formula; symmetry; case; method; remark; result
zinc-blende ZnSe; F4̄3m; vacancy–H defect pair (V_Zn–Hᵢ), charge -1, C3v symmetry, local vibrational mode: the 2nd highest of 2, a bend or wag of H across its bond to Se, 2-fold degenerate; r2SCAN; -; "harmonic frequency 488 cm-1; harmonic mode frequency ω (64-site supercell, Brillouin zone sampled at one point) 510 cm-1; harmonic LVM frequency ω after D-for-H substitution at the defect 352 cm-1"
wurtzite GaN; -; Ca–S defect pair (Ca_Ga–S_N), charge +1, spin 1/2, about Cs symmetry, nucleus: Ga with 4 N at 1.93 to 1.95 Å, 4.64 Å from the atom with the most spin, mean of 2 alike; DD-PBE0 on HSE06 geometries; the isotropic part lacks core polarization; "gallium-69 contact hyperfine constant -7.01 MHz; ⁶⁹Ga anisotropic hyperfine parameter b (A∥ = a + 2b) 3.33 MHz"
the second transition state in the aqueous cleavage of the Zr-O bond of Zr(OH)F2-OZr(OH)3 (a cluster model of ZrO2) by F⁻; -; "3 further explicit waters, etchant at 1 mol/L, a path on which the metal first binds the new group; at this point: H transfer"; B3LYP-D4/C-PCM; -; "Zr–O_LG distance (LG: leaving group) 2.046 angstrom; absolute value of the imaginary frequency 1232 cm-1"
ZB InP; -; N–vacancy defect pair (N_P–V_P), charge +3, atom: In with 1 N at 2.16 Å, 2 P at 2.53 Å and 1 In at 3.40 Å, 2.2 Å from the defect; r2SCAN; -; "QTAIM atomic charge of In in the ground state 0.93 e; Bader charge difference Δq of In (defective minus pristine crystal) 0.11 e"
Ia-3 In₂O₃ containing 1.9×10²¹ Se atoms/cm³ in place of 6.25% of the In atoms; -; periodic array of neutral dopants, site beside 6 O, at the undoped r2SCAN lattice, site symmetry 1, no spin-orbit coupling; HSE06 on r2SCAN geometries; "this method missed its lab check; another form is close in energy, and other methods may prefer it"; "Fermi energy EF above the valence-band maximum (VBM) 4.185 eV; energy upshift ΔE of the fundamental absorption edge 1.624 eV; electron optical effective mass 0.478 m0; Drude plasma frequency 2.35 eV"
o-phase Hf₀.₅Zr₀.₅O₂(100) on an amorphous SiO₂ layer; -; "O atom (bonded to 2 Hf at 2.00 to 2.26 Å and 2 Zr at 2.22 to 2.28 Å; 3.2 Å from the defect's centre; 2.4 Å into the orthorhombic Hf0.5Zr0.5O2 from the interface) at an O vacancy with added F (charge +1; 0.4 Å into the orthorhombic Hf0.5Zr0.5O2 from the interface) in a stack"; HSE06 ΔSCF; "atoms' shifts narrowly missed their lab check; one small model of the interface; the alloy is an ordered stand-in"; ΔEB(O 1s) relative to the same atom in the defect-free system 0.62 eV
amorphous oxide of In and Zn in the atomic ratio 1:3; -; Zn atom (bonded to 4 O at 1.88 to 1.96 Å), defect-free, quenched sample 6; r2SCAN; "such values missed their lab check; a learned potential made the glass; the sign means little, as η is near 1"; "C_Q (e²qQ/h) of ⁶⁷Zn -14.6 MHz; EFG asymmetry parameter η 0.93"
V_O defect in the vicinity of the interface between HfO₂/SiO₂ and Si₀.₇₅Ge₀.₂₅(001) coherently strained to Si; -; 2.6 Å into the amorphous SiO2 from interface 1, the upper (001) face of Si0.75Ge0.25 against SiO2, total charge 0, reaction: among the atoms of Si-Si + H2O, a step that breaks Si-H and O-H and forms Si-H and O-H; r2SCAN + harmonic transition-state theory; "one path at one site in one model; a more direct path may be much lower; only H's modes are counted; no tunnelling; not checked against measurements"; "forward-rate isotope ratio, H over D, at T = 125 °C 1.1; forward-rate isotope ratio, H over D, at T = 400 °C 1.2; H/D KIE for the reverse step at 125 °C 1.1; H/D KIE for the reverse step at 400 °C 1.2"
the gas-phase insertion SiH3N(CH3)2 + GeH2 → CH3N(CH3)SiH2GeH3; -; -; ωB97M-V//ωB97X-D3(BJ); "this method missed its lab check on activation energies; part of the path wasn't followed, so the barrier may be higher"; Δ‡H at 298 K referenced to the separated reactants (singlet reaction path) -52.2 kJ/mol
elementary step Al(CH₃)₃* → Al(CH₃)₂* + CH₃* on RhAl(110) (Al/Rh termination) precovered with 3.0 CH₂CHCH₂ per nm²; -; 1.01 nm² cell; r2SCAN+rVV10//rev-vdW-DF2; "the same calculation in rev-vdW-DF2 missed its lab check on clean surfaces' barriers; the barrier may be too high, as the path starts above the reactants' lowest state; the saddle has no imaginary mode on a rigid slab; the layer rearranges into a higher form than its reference, and a lower one may exist; the clean surface's value is doubtful"; transition-state destabilization relative to the clean surface, both energies referenced to the gas (positive = less stable) 1.16 eV
amorphous oxide of Ga and Zn in the atomic ratio 1:2; -; "O vacancy (charge +1; the missing O was bonded to 1 Ga and 2 Zn; nearest metals Ga at 1.6 Å, Zn at 1.9 Å, Zn at 2.1 Å, Ga at 2.9 Å and Zn at 3.4 Å)"; HSE06; "not checked against measurements; a learned potential made the glass"; excess energy over the mean of the next higher and next lower charge states (positive means never the ground state) 0.85 eV
transfer of one hydrogen atom from HCHO* to the surface, leaving HCO*, on Ir(111) initially covered with 1.9 EtCp groups/nm²; -; 1.61 nm² cell; r2SCAN+rVV10//rev-vdW-DF2; "the same calculation in rev-vdW-DF2 missed its lab check on clean surfaces' barriers; the saddle is mainly another motion than the bond's breaking"; "reaction barrier measured from the adsorbed reactant 0.13 eV; Ea of the reverse step, with the products adsorbed apart as the reference 0.59 eV"
In5/Rh(111); -; lowest form found, unreacted with the surface; PBEsol; the same calculation in r2SCAN+rVV10 missed its lab check; "−E_form per atom of the adsorbed cluster, relative to isolated adatoms (positive = stable) 0.10 eV; detachment energy of one atom to an isolated adatom 0.13 eV; Eb/n relative to isolated gas-phase atoms (positive = bound) 3.80 eV; ΔE of fission into supported clusters of size 3 and 2 0.21 eV"
tetragonal HfO₂:Sc,V (P42/nmc, 9.38% Sc and 9.38% V relative to all cations); -; stress-free, one quasi-random Hf26Sc3V3O64 cell; r2SCAN+rVV10; "not checked against measurements; the tetragonal cell is distorted, and is tetragonal only on average; the cell is held, and may deform if free"; ε∞ (mean) 4.95
individual Mn atom on an uncovered GaAs(110) substrate; -; -; HSE06+D3(BJ)//r2SCAN+rVV10; the same calculation in r2SCAN+rVV10 missed its lab check on metal adatoms; E_ads (vs. isolated atom, negative = bound) -2.088 eV
non-crystalline In–Ga–Zn oxide with [In]:[Ga]:[Zn] = 2:3:1; -; In atom (bonded to 6 O at 2.09 to 2.48 Å), defect-free, quenched sample 7; r2SCAN; "such values missed their lab check, which had only other elements; a learned potential made the glass"; "¹¹⁵In C_Q 121 MHz; EFG asymmetry parameter η 0.69"
OH⁻(aq) with N(CH₃)₄⁺(aq) cleaving the Si-Si bond of SiH₂-Si on an edge of a ten-atom silicon cluster capped with H modelling a (100) surface; -; 3 further explicit waters, etchant at 1 mol/L, its parts already together, associative path; ωB97M-V/C-PCM//B3LYP-D4; this method missed its lab check; "Gibbs free energy of association of the separated reactants into the reactant complex at 25 °C 35.0 kJ/mol; ΔG‡(TS1) vs. separated reactants (Si–O formation, 25 °C) 34.5 kJ/mol; ΔG of the first intermediate (adduct) vs. separated reactants at 25 °C 4.2 kJ/mol; ΔG(IM2) relative to isolated reactants (bond cleaved, new group on central atom, T = 25 °C) -2.5 kJ/mol; ΔG‡ for H transfer via TS3 measured from the separated reactants at 25 °C 20.6 kJ/mol; Gibbs free energy change from the separated reactants to the product complex at 25 °C -59.7 kJ/mol"
AlH(CH3) adsorbed on Al/Sc-terminated Al3Sc(111) precovered with 2.5 acac per nm²; -; 2.03 nm² cell, acac: acetylacetonate; r2SCAN+rVV10//rev-vdW-DF2; the same calculation in rev-vdW-DF2 missed its lab check on clean surfaces; ΔEf vs. Al(s) and CH₄(g) -0.51 eV
SiO₂(101) (α-cristobalite, 4.9 single silanols/nm²); -; "reaction B-O-H* + ZrCl4 → B-O-ZrCl3* + HCl (next cycle's ligand exchange; following O-H* + BCl3 → O-BCl2* + HCl and then O-BCl2* + H2O → O-BCl(OH)* + HCl and then O-BCl(OH)* + H2O → O-B(OH)2* + HCl; the grafted B is bonded to one O of the surface), 1.63 nm² cell"; transition-state theory on HSE06-D3(BJ)//r2SCAN+rVV10; "r2SCAN+rVV10 missed its lab check on barriers; the products lie above the transition state"; "log10 of the reaction rate per free site (s⁻¹) from the gas phase at 1 Torr and 300 °C 4.3; log10 of the reaction rate per free site (s⁻¹) from the gas phase at 1 Torr and 400 °C 3.8; lg(k/s⁻¹) for passage over the barrier from the adsorbed state at 100 °C 3.5; lg(k/s⁻¹) for passage over the barrier from the adsorbed state at 200 °C 5.5; lg(k/s⁻¹) for passage over the barrier from the adsorbed state at 300 °C 6.7; lg(k/s⁻¹) for passage over the barrier from the adsorbed state at 400 °C 7.6"
ligand redistribution Sn(C₂H₅)Cl(g) + Zn(C₂H₅)₂(g) → Sn(C₂H₅)₂(g) + Zn(C₂H₅)Cl(g); -; -; PBE0-D3(BJ)//ωB97X-D3(BJ); not checked against measurements; H(products) − H(reactants) at 298 K -2.0 kJ/mol
β-Si₃N₄(0001) functionalized with NH₂ at 6.0/nm² and NH at 6.0/nm²; -; band of the antisymmetric N-H stretch of hydrogen-bonded NH2 bonded to Ru and Si (one mode per cell) at the reacting site after the step Ru(dmbd)(CO)3 → Ru(dmbd)(CO)2* + CO (dmbd = 2,3-dimethylbutadiene), 1.5 nm² cell; rev-vdW-DF2; "not checked against measurements; the product may have lower forms"; IR intensity per cell from the dynamic dipole normal to the surface 0.2 km/mol
defect complex of an oxygen vacancy and an added nitrogen atom near the a-HfO₂/a-SiO₂ heterointerface; -; 5.5 Å into the amorphous HfO2 from interface 1; HSE06; "one site in one model; this method missed its lab check"; defect level (0/-1) above EV of a-HfO₂ 2.37 eV
glassy Sc₂O₃; -; one N2 molecule, at one cell's bottleneck, in a ring of 4 Sc and 4 O atoms, centred 1.6 Å from the nearest atom of the undisturbed glass, closest contact N to O 2.10 Å; transition-state theory on r2SCAN+rVV10; "not checked against measurements; a learned potential made the glass; bonds of the glass change; for the intact gas, which may also react with the glass; a lower path may be missing; uncertain by an order of magnitude or more; a real film may be far more permeable"; "log10 of that cell's dilute-gas permeability in mol/(m s Pa) at 25 °C -109.1; log10 of that cell's dilute-gas permeability in mol/(m s Pa) at 200 °C -74.7; log10 of that cell's dilute-gas permeability in mol/(m s Pa) at 400 °C -57.2"
Si₃Ge (space group P-4m2) in which N replaces 1.56% of the Ge atoms (1.9×10²⁰ cm⁻³); -; ordered alloy, periodic array of neutral dopants, at the undoped r2SCAN lattice, site symmetry m, no spin-orbit coupling; TASK on r2SCAN geometries; "not checked against measurements; another form is close in energy, and other methods may prefer it"; "Γ→Z conduction valley energy at fraction 0.33 relative to the conduction band edge (undoped host) 0.254 eV; variation with doping of Ec − E_CBM for the valley at 0.33 of the way from Γ to Z 0.026 eV"